Simulation summary

| Crystal | Case | Theory | Remark | Result |
|---|---|---|---|---|
| In_3 cluster on H-terminated 4H-SiC(0001) (one H per top-layer Si atom) | lowest-energy geometry found, no chemical reaction with the support | rev-vdW-DF2 | the same calculation in r2SCAN+rVV10 missed its lab check; a cluster changed between flat and heaped in this method | cluster binding energy per atom vs. separated adatoms on the surface (positive = bound) 0.70 eV; reaction energy for cluster(N) → cluster(N−1) + isolated adatom, all adsorbed 1.09 eV; E$_b$/n relative to isolated gas-phase atoms (positive = bound) 1.11 eV |
| Pt_4 supported on the 0.5 ML (2×1) phase of O chemisorbed in the threefold hollows of W(110) | lowest-energy geometry found, no chemical reaction with the support | PBEsol | the same calculation in r2SCAN+rVV10 missed its lab check; a larger cell may hold a lower, longer shape; rests on an intact structure that is metastable against reacting with the surface | cluster binding energy per atom vs. separated adatoms on the surface (positive = bound) -0.27 eV; reaction energy for cluster(N) → cluster(N−1) + isolated adatom, all adsorbed -1.67 eV; formation energy per atom relative to the bulk metal 0.66 eV; reaction energy for dissociation into adsorbed fragments of 2 and 2 atoms -1.40 eV |
| a 3-atom Zn cluster on bare TaC(100) | lowest form found, unreacted with the surface | RPBE | the same calculation in r2SCAN+rVV10 missed its lab check | cluster binding energy per atom vs. separated adatoms on the surface (positive = bound) 0.21 eV; reaction energy for cluster(N) → cluster(N−1) + isolated adatom, all adsorbed 0.29 eV; formation energy per atom relative to the bulk metal 0.43 eV; E$_b$/n relative to isolated gas-phase atoms (positive = bound) 0.31 eV |
| a 6-atom Pt cluster on Rh(111) | lowest form found, unreacted with the surface | RPBE | the same calculation in r2SCAN+rVV10 missed its lab check; a larger cell may hold a lower, longer shape | cluster binding energy per atom vs. separated adatoms on the surface (positive = bound) 0.50 eV; reaction energy for cluster(N) → cluster(N−1) + isolated adatom, all adsorbed 1.00 eV; formation energy per atom relative to the bulk metal 0.28 eV; E$_b$/n relative to isolated gas-phase atoms (positive = bound) 4.55 eV; reaction energy for dissociation into adsorbed fragments of 4 and 2 atoms 1.40 eV; reaction energy for dissociation into adsorbed fragments of 3 and 3 atoms 0.95 eV |
| 3-atom Rh cluster on CH$_3$-terminated Si(111), with one CH$_3$ per top-layer Si atom | lowest-energy geometry found, no chemical reaction with the support | rev-vdW-DF2 | the same calculation in r2SCAN+rVV10 missed its lab check; may include a change of the surface itself; an atom lies within the surface; the lowest form lies wholly beneath the top layer; the flat form may be barely stable, or a saddle; the flat form isn't level | cluster binding energy per atom vs. separated adatoms on the surface (positive = bound) 0.67 eV; reaction energy for cluster(N) → cluster(N−1) + isolated adatom, all adsorbed 1.31 eV; formation energy per atom relative to the bulk metal 0.53 eV; E$_b$/n relative to isolated gas-phase atoms (positive = bound) 5.58 eV |
| Ag_6 supported on the 0.5 ML (2×1) phase of O chemisorbed in the threefold hollows of Mo(110) | lowest-energy geometry found, no chemical reaction with the support | r2SCAN+rVV10 | this method missed its lab check; a larger cell may hold a lower, longer shape; the flat form isn't level | cluster binding energy per atom vs. separated adatoms on the surface (positive = bound) 0.09 eV; reaction energy for cluster(N) → cluster(N−1) + isolated adatom, all adsorbed 0.28 eV; formation energy per atom relative to the bulk metal 0.69 eV; E$_b$/n relative to isolated gas-phase atoms (positive = bound) 2.48 eV; reaction energy for dissociation into adsorbed fragments of 3 and 3 atoms -0.60 eV |
| adsorbed 6-atom Bi cluster on hydroxylated monoclinic-phase HfO$_2$($\bar{1}$11) carrying 2.3 terminal and 2.3 bridging OH per nm² | lowest-energy geometry found, no chemical reaction with the support | PBEsol | the same calculation in r2SCAN+rVV10 missed its lab check | cluster binding energy per atom vs. separated adatoms on the surface (positive = bound) 1.76 eV; reaction energy for cluster(N) → cluster(N−1) + isolated adatom, all adsorbed 2.22 eV; E$_b$/n relative to isolated gas-phase atoms (positive = bound) 2.48 eV; reaction energy for dissociation into adsorbed fragments of 4 and 2 atoms 1.00 eV; reaction energy for dissociation into adsorbed fragments of 3 and 3 atoms 2.03 eV |
| Re_3 adsorbed on pristine CoSi$_2$(111) with an outermost Si-Co-Si trilayer | lowest-energy geometry found, no chemical reaction with the support | r2SCAN+rVV10 | this method missed its lab check; rests on an intact structure that is metastable against reacting with the surface | cluster binding energy per atom vs. separated adatoms on the surface (positive = bound) -1.11 eV; reaction energy for cluster(N) → cluster(N−1) + isolated adatom, all adsorbed 0.48 eV; formation energy per atom relative to the bulk metal 1.59 eV; E$_b$/n relative to isolated gas-phase atoms (positive = bound) 6.37 eV |
| Ag_3/C54-TiSi$_2$(001) (bare) | putative ground state, reactive adsorption included | RPBE | the same calculation in r2SCAN+rVV10 missed its lab check; may include a change of the surface itself; it reacts with the surface, and a lower structure may well be missing; the thin slab distorts; the surface is metastable, as it has a lower form | cluster binding energy per atom vs. separated adatoms on the surface (positive = bound) -0.15 eV; formation energy per atom relative to the bulk metal 0.15 eV; E$_b$/n relative to isolated gas-phase atoms (positive = bound) 1.87 eV |
| supported Ni_5 cluster on bare TiC(100) | lowest-energy geometry found, no chemical reaction with the support | r2SCAN+rVV10 | this method missed its lab check | cluster binding energy per atom vs. separated adatoms on the surface (positive = bound) 0.72 eV; reaction energy for cluster(N) → cluster(N−1) + isolated adatom, all adsorbed 0.81 eV; formation energy per atom relative to the bulk metal 0.87 eV; E$_b$/n relative to isolated gas-phase atoms (positive = bound) 3.97 eV; reaction energy for dissociation into adsorbed fragments of 3 and 2 atoms 1.58 eV |
| supported Re_3 cluster on bare InP(110) | putative ground state, reactive adsorption included | r2SCAN+rVV10 | this method missed its lab check; may include a change of the surface itself; an atom lies within the surface; it reacts with the surface, and a lower structure may well be missing | cluster binding energy per atom vs. separated adatoms on the surface (positive = bound) 1.37 eV; formation energy per atom relative to the bulk metal 2.03 eV; E$_b$/n relative to isolated gas-phase atoms (positive = bound) 5.93 eV |
| cluster of 2 tin atoms on an octahedrally coordinated (1T) HfS$_2$ monolayer | lowest-energy geometry found, no chemical reaction with the support | HSE06+D3(BJ)//r2SCAN+rVV10 | the same calculation in r2SCAN+rVV10 missed its lab check; the program warned about an electronic state | cluster binding energy per atom vs. separated adatoms on the surface (positive = bound) 0.26 eV; reaction energy for cluster(N) → cluster(N−1) + isolated adatom, all adsorbed 0.52 eV; E$_b$/n relative to isolated gas-phase atoms (positive = bound) 2.19 eV |